the reaction cyclo[CCH2CH2CHCHCH2CH2CH]* + O* → cyclo[CCCH2CH2CHCHCH2CH2]* + OH* on Ir(100) by r2SCAN+rVV10//rev-vdW-DF2 (remark: not checked against measurements) -> ΔE_rxn (species adsorbed separately) -0.89 eV
SiHCl2 adsorbed on the Si-terminated (111) face of CoSi2 after preadsorption of 1.8 PF3 species per nm², periodic surface cell of 1.12 square nanometres by rev-vdW-DF2 -> nearest-neighbour Si_ads–Co_surf distance 2.31 Å, shortest Si-Si bond length at the adsorbate/surface interface 2.86 Å, adsorbate Cl–Si bond length 2.11 Å, adsorbate Si–H bond length 1.50 Å
Ge(111):H (1 H per top Ge), etch step (*Ge)SiH2Cl + HCl(g) → *GeH + SiH2Cl2(g) (HCl breaking the last Si-Ge back bond), lateral cell size: 1.25 nm² by r2SCAN+rVV10 -> ZPE(TS) − ZPE(adsorbed reactant) -0.03 eV, zero-point vibrational energy (ZPVE) contribution to the transition state energy relative to isolated reactants -0.01 eV, ZPE(adsorbed reactant state) − ZPE(separated reactants) 0.03 eV, ZPE correction to the reaction energy (separated reactants → separated products) 0.05 eV
Mo((CH3)3CN)(N(CH3)2)2 adsorbed on Mo/Si-terminated tetragonal MoSi2(110) by rev-vdW-DF2 (remark: this method missed its lab check) -> energy of formation from Mo(s), CH4(g), NH3(g) and H2(g) 4.24 eV
monoclinic (P21/c) HfO2 with La on 12.5% of the cation sites, Si on 6.25% of the cation sites and compensating vacancies on 3.12% of the O sites, stress-free, one quasi-random Hf26La4Si2O62 cell by r²SCAN (remark: a more distorted form of the stress-free monoclinic phase is lower) -> mean static dielectric constant at fixed strain 18.0, minimum principal value of the static relative permittivity tensor at fixed strain 16.1, middle principal static relative permittivity at fixed strain 17.6, maximum principal static dielectric constant, strain-clamped 20.4
Aurivillius-phase strontium bismuth tantalum oxide (Cmc21, #36), substitutional Ga impurity at the Sr site by r2SCAN with HSE06 band edges (remark: this method missed its lab check on levels) -> zero-phonon energy for hole capture at a centre of charge -1 2.90 eV, reorganisation energy λ for hole capture by a centre of charge -1 1.75 eV, mean phonon energy of the q → q + 1 hole-capture transition with q = -1 31 meV, lower limit of the Huang-Rhys parameter for hole capture at q = -1 56.4, classical hole capture barrier from the configuration coordinate diagram (initial charge -1) 0.19 eV, photoluminescence linewidth at 300 K for recombination of a valence-band hole with the defect in charge state -1 0.75 eV
Q³ α-cristobalite SiO2(101) surface (4.9 SiOH nm⁻²), band of the O-H stretch of OH bonded to Hf (the 3rd highest in wavenumber of 3 such; one mode per cell) at the reacting site before the step Hf-O-H* + Ti(OMe)4 → Hf-O-Ti(OMe)3* + MeOH (earlier: HfCl4 binds at O-H and loses Cl as HCl, then H2O replaces the grafted group's Cl with OH, releasing HCl (three times)), slab model with a cell area of 1.6 nm² by rev-vdW-DF2 -> bond length averaged over the stretching bonds 0.973 Å
surface reaction CH3CH2O_ads → CH3CHO_ads + H_ads on single-crystal Ni(111) by harmonic transition-state theory on r2SCAN+rVV10//rev-vdW-DF2 (remark: the same calculation in rev-vdW-DF2 missed its lab check on barriers) -> decadic logarithm of the forward rate coefficient in s⁻¹ at 200 °C 4.4, decadic logarithm of the forward rate coefficient in s⁻¹ at 300 °C 5.9, decadic logarithm of the forward rate coefficient in s⁻¹ at 400 °C 7.0, log10 kb (s⁻¹ per site, unit coverages) at 300 °C 8.1
anatase (titanium(IV) oxide), H–Mg complex (H_i–Mg_Ti), charge 0, spin 1/2, about Cs symmetry, nucleus: Ti with 6 O at 1.84 to 2.06 Å, 2.06 Å from the atom with the most spin, the higher in isotropic coupling's size of 2 such by r2SCAN on HSE06 geometries (remark: this charge is never the stable one) -> ⁴⁷Ti quadrupolar coupling constant 15.1 MHz, site spin magnetisation (Voronoi-cell integration) -0.025 electrons
gaseous WCl5(NHtBu), name: (tert-butylamido)pentachlorotungsten by binary-encounter-Bethe (BEB) theory on G0W0 levels//ωB97X-D3(BJ) (remark: not checked against measurements) -> total electron ionization (EI) cross-section maximum 36.3 Å², electron energy at which the ionization cross section peaks 70 eV
near-interface hydrogen interstitial in a-Al2O3/ML-WSe2, depth 0.4 Å in 1L-WSe2 (from interface 2), 1 O neighbours at q = +1, 2 Al neighbours at q = -1 by TASK (remark: one site in one model; shallow levels aren't counted; its depth differs with its charge) -> stable charge q (EF at the ML WSe2 VBM) 1 e, lowest-energy charge state when the Fermi level is at the conduction band edge of the WSe2 monolayer -1 e
bare GaN(10-10), ordered monolayer of the alcohol C4H10O (R-OH → RO* + H*, R = butyl, H* on a surface anion), 4.06 molecules per nm², 2 per cell by rev-vdW-DF2 (remark: this kind of calculation missed its lab check) -> molecular layer thickness, taken as the vertical distance from the uncoated surface's top atom to the layer's top atom, H not counted 4.7 Å